DFT results

Formula & Method & Hf-O bond distance to the departing ligand in the reactant complex [angstrom] & Total Wiberg-Mayer bond order to the leaving ligand & Compliance-based force constant of the bond that breaks [N/m] & Total Bader charge of the departing ligand in the reactant complex [e] & Electronic bond dissociation energy without fragment relaxation [kJ/mol] \\
\hline
gas-phase reaction Hf(OMe)3(OEt) → Hf(OMe)2(OEt) + OMe & PBE0-D3(BJ) & 1.916 & 0.96 & 406 & -0.67 & 504 \\
gas-phase reaction HfCl(OH)3 → HfCl(OH)2 + OH & PBE0-D3(BJ) & 1.908 & 1.04 & 339 & -0.66 & 566 \\
gas-phase reaction Hf(OH)4 → Hf(OH)3 + OH & PBE0-D3(BJ) & 1.926 & 0.98 & 300 & -0.68 & 556 \\
the gas-phase reaction Hf(OSiMe3)4 → Hf(OSiMe3)3 + OSiMe3 & PBE0-D3(BJ) & 1.931 & 0.95 & 381 & -0.68 & 592 \\
gas-phase reaction Hf(NMe2)3(OiPr) → Hf(NMe2)3 + OiPr & PBE0-D3(BJ) & 1.930 & 0.97 & 355 & -0.68 & 523 \\
the gas-phase reaction HfCl3(OCH2CF3) → HfCl3 + OCH2CF3 & PBE0-D3(BJ) & 1.878 & 1.08 & 456 & -0.61 & 533 \\
gas-phase reaction HfCl4(OMe2) → HfCl4 + Me2O & PBE0-D3(BJ) & 2.354 & 0.28 & 64 & 0.04 & 113 \\
gas-phase reaction Hf(NEt2)(OMe)3 → Hf(NEt2)(OMe)2 + OMe & PBE0-D3(BJ) & 1.922 & 0.95 & 379 & -0.68 & 506 \\
gas-phase reaction Hf(OMe)3(OEt) → Hf(OMe)3 + OEt & PBE0-D3(BJ) & 1.916 & 0.97 & 399 & -0.67 & 506 \\